Crystal & Symmetry & Functional & Result \\
\hline
CsRh(SO$_{4}$)$_{2}$ & No. 147 & DFT (r2SCAN) & mean net atomic charge of Cs from Bader analysis 0.93 e; mean net atomic charge of Rh from Bader analysis 1.58 e; mean net atomic charge of S from Bader analysis 4.06 e; mean net atomic charge of O from Bader analysis -1.33 e \\
MnNi4Pt & F-43m & DFT (r2SCAN) & mean net atomic charge of Mn from Bader analysis 0.94 e; mean net atomic charge of Ni from Bader analysis -0.05 e; mean net atomic charge of Pt from Bader analysis -0.74 e \\
Na$_{2}$ZnS$_{2}$ & No. 14 & DFT (r2SCAN) & mean net atomic charge of Na from Bader analysis 0.86 e; mean net atomic charge of Zn from Bader analysis 0.89 e; mean net atomic charge of S from Bader analysis -1.30 e \\
Zr$_{4}$AuInC$_{2}$ & No. 187 & DFT (r2SCAN) & mean net atomic charge of Zr from Bader analysis 1.67 e; mean net atomic charge of Au from Bader analysis -1.31 e; mean net atomic charge of In from Bader analysis -0.96 e; mean net atomic charge of C from Bader analysis -2.21 e \\